MoZr2O6 [P-1, #2] by r2SCAN+U => density 6.08 g/cm³, energy above competing phases 74 meV/atom
Co5Ga [C2/m], interstitial B by r2SCAN => binding energy of one added B atom -0.68 eV, volume that one added B atom takes up 4.4 Å³, change of the cell's net moment with one B atom added -2.26 μB
M'-TaLuO4 [P2/c, #13], (010) face by r2SCAN => ionization potential 7.98 eV
Hf5SrN7 [Cmcm, #63] by r2SCAN => density 10.73 g/cm³, energy above competing phases -7 meV/atom, cohesive energy 7.05 eV/atom, states at Fermi level 0.11 per eV per atom
Cr4Mo [I4/m, #87] by r2SCAN => bulk modulus 124 GPa
GaHg2AgS4 [I-42m, #121] by DD-r2SCANH with spin-orbit coupling => calculated band gap 1.25 eV
Sr2BN2F [Pnma, #62] by HSE06 => calculated least direct gap 3.77 eV, calculated band gap with spin-orbit coupling 3.77 eV, density 3.93 g/cm³, energy above competing phases -18 meV/atom [measured: Sr2BN2F (orthorhombic): density 3.933 g/cm³ (X-ray density)]
In2Cd5Te8 [I-4m2, #119] by r2SCAN+rVV10 => volume 34.9 Å³ per atom
MoW2 [Fmmm, #69], (115) face by r2SCAN => surface energy 3.56 J/m²
Cr5Si [Cmmm, #65], (100) face by r2SCAN => work function 4.83 eV
NiCo14 [P42/mnm, #136], interstitial selenium by r2SCAN (remark: with the framework broken) => binding energy of one added Se atom -2.52 eV
Ni4MnEr [F-43m, #216] by r2SCAN => density 9.48 g/cm³, energy above competing phases 8 meV/atom, states at Fermi level 0.82 per eV per atom
Rb3PbNb4P8O32 [Cm, #8] by HSE06 => calculated band gap 1.09 eV
Hf4GaN3 [P63/mmc, #194], (10-10) face by r2SCAN => work function 3.05 eV
HfZr2C3 [P-3m1], (10-12) surface by r2SCAN => adsorption energy of F by r2SCAN -0.982 eV
ZnFe8 [I4/mmm, #139] by r2SCAN => volume 11.9 Å³ per atom
AlNaTe3 [P21/c, #14], (100) face by r2SCAN+rVV10 => semilocal electron affinity 3.96 eV, semilocal ionisation energy 5.13 eV
Zn3Ni4Mn [R-3m, #166], (01-18) face by r2SCAN => adsorption energy of whole H2S in r2SCAN -0.50 eV
HgCu2GeTe2S2 [C2, #5] by r2SCAN+rVV10 => volume 23.6 Å³ per atom
CaGe(BO3)2 [R-3], neutral O vacancy, O-rich by r2SCAN => formation energy 5.84 eV
Zr3HfBN3 [Pm-3m, #221] by r2SCAN => density 8.40 g/cm³, energy above competing phases 46 meV/atom, cohesive energy 7.15 eV/atom, states at Fermi level 0.29 per eV per atom
tetragonal TiBaO3, (210) face by r2SCAN => ionization potential 5.62 eV
Al2Fe3Si [P-3m1, #164], (10-13) face by r2SCAN => work function 4.47 eV
TaTi5C3 [C2/m, #12], (130) face by r2SCAN => surface energy 2.57 J/m²
ScBa5O6 [C2/m, #12] by r2SCAN => shear modulus 42 GPa, Young's modulus 108 GPa
BaLa2In2O7 [P42/mnm], (001) surface by r2SCAN => surface energy 0.97 J/m²
BiPd12Y3 [P4/mmm, #123], (114) face by r2SCAN => work function 4.13 eV
Hf3ScN2 [P-3m1, #164], interstitial fluorine by r2SCAN => binding energy of one added F atom 4.18 eV, volume that one added F atom takes up 0.9 Å³, change of the cell's net moment with one F atom added 2.04 μB
ordered TiGe1.5Si0.5 [C2221, #20] by r2SCAN => resistivity times mean free path 14.4 10⁻¹⁶ Ω m², resistivity times mean free path, along the best axis 12.1 10⁻¹⁶ Ω m², resistivity times mean free path, along the worst axis 16.3 10⁻¹⁶ Ω m², spin polarisation of the current, negative for the minority spin 0.00 %
Co21Mn2B6 [Fm-3m, #225] by r2SCAN => volume 9.7 Å³ per atom
NiCuS2 [Cmc21, #36] by r2SCAN+rVV10 => elongation of the equilibrium shape 1.11, flatness of the equilibrium shape 1.207, mean surface energy of the equilibrium shape 0.78 J/m², formation energy of a 5 nm particle -0.271 eV per atom
sigma-phase IrNb2 by r2SCAN+rVV10 => volume 16.6 Å³ per atom